Si(100)-(2×1):H with one H bonded to each Si of every dimer, band of the bend of SiH bonded to three Si (4 modes per cell) at the reacting site before the step Si-H* + HfBr4 → Si-HfBr3* + HBr, 1.2 nm² cell by PBEsol → harmonic wavenumber (intensity-weighted mean) 583 cm-1
β-Si3N4(0001) with 6.0 NH2 and 6.0 NH per nm², band of the Mo-N stretch of N bonded to Mo and Si (mixed with the twist of NH2 bonded to two Si; Si-N stretch of N bonded to Mo and Si; one mode per cell) at the reacting site before the step N-MoF5* + N2H4 → N-MoF4(NHNH2)* + HF (earlier: MoF6 binds at N-H and loses F as HF; one surface proton had also moved), 1.5 nm² cell by rev-vdW-DF2 (remark: such values missed their lab check in r2SCAN+rVV10) → harmonic wavenumber 1068 cm-1
4H-CSi, B–O defect pair (B_C–O_i), 4H polytype, charge -1, Cs symmetry, local vibrational mode: the highest of 2, shared by the defect's O and B by RPBE at r²SCAN's lattice → harmonic wavenumber 1242 cm-1
hydroxylated monoclinic HfO2(-111), with 2.3 terminal OH and 2.3 bridging OH per nm², band of the O-H stretch of hydrogen-bonded OH bonded to two Hf (the higher in wavenumber of 2 such; one mode per cell) at the reacting site after the step O-H* + Hf(OMe)4 → O-Hf(OMe)3* + MeOH, 1.3 nm² cell by r²SCAN+rVV10 (remark: such values missed their lab check in r2SCAN+rVV10; the product may have lower forms) → harmonic wavenumber 3475 cm-1, harmonic wavenumber with D in place of H 2531 cm-1
α-cristobalite SiO2(101) with a single-silanol density of 4.9 nm⁻², loss peak (mostly the O-H stretch of weakly hydrogen-bonded OH bonded to Si) in the infrared difference spectrum (after less before, reacting groups only, field normal to the surface, 20 cm-1 line width) of the step O-H* + Mo(NtBu)2(NMe2)2 → O-Mo(NtBu)2(NMe2)* + HNMe2, 1.6 nm² cell by r²SCAN+rVV10 (remark: such values missed their lab check in r2SCAN+rVV10; the product may have lower forms) → harmonic wavenumber 3697 cm-1